DFT results

Compound & Space group & Functional & Remark & Result \\
\hline
AlB$_{5}$P$_{6}$ & P$\bar{6}$2m, #189 & optB86b-vdW & - & theoretical band gap E$_{g}$ 0.4 eV \\
AgInSSe & I2$_{1}$2$_{1}$2$_{1}$, #24 & PBE0 & - & theoretical band gap E$_{g}$ 1.8 eV \\
CdK$_{4}$P$_{2}$ & R$\bar{3}$m, #166 & GGA-PBE & doubtful & ε$_{s}$ 9 \\
ordered Sn$_{0.75}$Ge$_{0.25}$Se & P4/mmm, #123 & r²SCAN & - & volume per atom 26 Å³ per atom \\